First-principles data

trigonal Sn₃Ge₄C [P3m1, no. 156], +1% strain applied along the [0001] axis / revTPSS (remark: doubtful) / N(E) within ~0.2 eV of E_F 0.139 states/eV per atom
L12 FePt₃ / LDA (remark: not the ground state; without LO-TO splitting) / highest phonon wavenumber at q = 0 (without LO–TO splitting) 200 cm⁻¹
tetragonal NiPt₂Fe [P4/mmm, no. 123] / r2SCAN / N(E) within ~0.4 eV of E_F 0.638 states/eV per atom / degree of spin polarisation around E_F -57.78 % / ω_max(Γ) of the simulation cell 246.2 cm⁻¹ / maximum local spin moment 3.497 μ_B
BaZn2Al2 [P4/mmm] / MACE-MPA-0 (machine-learned potential) (remark: without LO-TO splitting) / highest phonon wavenumber at q = 0 (without LO–TO splitting) 215 cm⁻¹
tetragonal Sr₄SbTe₂Cl [I4/mmm, no. 139], biaxially strained by +2.4% in the (100) plane / PBEsol / theoretical direct band gap 1.082 eV
rhombohedral ordered CdS₀.₇₅Se₀.₁₂₅Te₀.₁₂₅ [R3m, no. 160], +2% strain applied along the [0001] axis / r2SCAN50 / V/N 26.6 A^3/atom
LuCo2Ge2 [I4/mmm], -3% uniaxial strain along [001] / PBEsol (remark: without LO-TO splitting) / highest phonon wavenumber at q = 0 (without LO–TO splitting) 320 cm⁻¹
cubic MgMo₂O₄ [Fd3̄m, no. 227], at p = 3 GPa / r2SCAN (remark: without LO-TO splitting) / highest phonon wavenumber at q = 0 (without LO–TO splitting) 764 cm⁻¹
monoclinic Pd₃CuAg₂O₆ [P2/m, no. 10] / HSE06 / lowest zone-center optical phonon frequency (negative if imaginary) 60.27 cm⁻¹
rhombohedral BeZn₃S₄ [R3m, no. 160] / PBEsol / V/N 18.0 A^3/atom
gamma-TiCu [P4/nmm, no. 129], biaxially strained by +1.2% in the (100) plane / EAM (force field) / E_strain 0.615 meV atom⁻¹ / mean in-plane stress σ_∥ (positive = tensile) 0.614 GPa
triclinic ordered Hf₀.₅Zr₀.₅Ta₀.₅Nb₂.₅S₆ [P1, no. 1] / LC-ωPBE / mixing energy relative to Zr₂TaNb₅S₁₂ and Hf₂TaNb₅S₁₂ in the P1 structure 0.067 meV atom⁻¹
tetragonal Ba₂LaNbO₆ [I4/m, no. 87] / HSE06 / theoretical bandgap energy 4.58 eV
hexagonal HfZrSnN [P6̄m2, no. 187] / MACE-MPA-0 (machine-learned potential) / V/N 17.1 A^3/atom
stannite-type Cu₂HgSnS₄, -1% strain applied along the [110] axis / r2SCAN / V/N 21.3 A^3/atom
BaCaIrAgN [Imma] / LDA / heat of formation -0.69 eV atom⁻¹
monoclinic VP₄ [C2/c, no. 15] / MS1 / theoretical bandgap energy 0.00 eV
monoclinic Ca₂RhNiZn [Cm, no. 8] / AM05 / N(E) within ~0.4 eV of E_F 0.551 states/eV per atom
monoclinic MgCuGaSe₃ [Cm, no. 8] / PBEsol / V/N 23.1 A^3/atom
monoclinic GeSi₃C₃Sn [Cm, no. 8], biaxially strained by +0.5% in the (010) plane / SevenNet-0 (machine-learned potential) / V/N 13.8 A^3/atom
trigonal Cd₃Mg₃S₄Te₂ [P3m1, no. 156] / TASK / theoretical direct band gap 2.037 eV
orthorhombic W₂Al₂S₅O₃ [Imm2, no. 44] / AM05 (remark: doubtful) / N(E) within ~0.4 eV of E_F 0.268 states/eV per atom
Y3Au2Ga [P4/mmm] / MACE-MPA-0 (machine-learned potential) / Hill shear modulus 32.42 GPa / aggregate Young's modulus Y (VRH) 85.57 GPa / C11 119.2 GPa / C12 57.95 GPa / C13 61.61 GPa / C33 111.7 GPa
orthorhombic Sr₂CuO₃ [Immm, no. 71], -2% strain applied along the [001] axis / PBEsol+DMFT (remark: doubtful: the run may have ended in a false, metastable or unconverged electronic or spin state) / maximum long-time d-shell magnetic moment in the paramagnetic phase 0.114 μ_B / ratio of the quasiparticle effective mass to the band mass 1.515